DFT results

At the PW91 level, a (010) film of PbCO3 (about 8 Å thick) shows a theoretical lowest direct bandgap of 3.524 eV.